Fe3Co4In [Im-3m, #229]
functional: PBEsol
net magnetic moment μ: 1.78 Bohr magnetons per atom

NaV4S8 [Cm, #8]
functional: r2SCAN
net magnetic moment μ: 0.38 Bohr magnetons per atom

ordered Hg0.5Cd0.5S [I-42d, #122]
functional: r2SCAN+rVV10
net magnetic moment μ: 0.00 Bohr magnetons per atom

TiV4As3 [Pnma]
functional: PBEsol
net magnetic moment μ: 0.00 Bohr magnetons per atom

Cu3Ga2P4 [P-6m2, #187]
functional: r2SCAN+rVV10
net magnetic moment μ: 0.00 Bohr magnetons per atom

ordered Cs0.6Li0.4I [Pnma, #62]
functional: r2SCAN
net magnetic moment μ: 0.00 Bohr magnetons per atom

Ba2Fe6O11 [P321, #150]
functional: r2SCAN+U
net magnetic moment μ: 0.00 Bohr magnetons per atom

Mg2NiP2 [Cmcm]
functional: r2SCAN+rVV10
net magnetic moment μ: 0.00 Bohr magnetons per atom

Ge3MoN3 [P-6m2, #187]
functional: r2SCAN
net magnetic moment μ: 0.00 Bohr magnetons per atom

dicobalt germanide [Fmmm, #69]
functional: r2SCAN
remark: the magnetic order is undecided
net magnetic moment μ: 0.00 Bohr magnetons per atom

MgPd5P4 [P2/m, #10]
functional: r2SCAN+rVV10
net magnetic moment μ: 0.00 Bohr magnetons per atom

SrRh2Se4 [P2/c]
functional: r2SCAN
net magnetic moment μ: 0.00 Bohr magnetons per atom

LaYRhAl4Si2 [P4/nmm]
functional: r2SCAN
net magnetic moment μ: 0.05 Bohr magnetons per atom

V4NiGa3 [P-4m2, #115]
functional: r2SCAN
net magnetic moment μ: 0.00 Bohr magnetons per atom

TaCO4 [Immm, #71]
functional: r2SCAN+rVV10
net magnetic moment μ: 0.00 Bohr magnetons per atom

LaFe2Co11 [P4/mbm, #127]
functional: r2SCAN
net magnetic moment μ: 1.75 Bohr magnetons per atom